Calculated properties

When the Zn-doped Σ13 (320)[001] symmetric tilt GB in fcc Cu (1.45 solute atoms per nm²) is calculated with GGA-PBEsol (remark: the same calculation in r2SCAN missed its lab check), the segregation energy from its most stable site in bulk Cu (negative if bound) (most stable site) is -0.19 eV.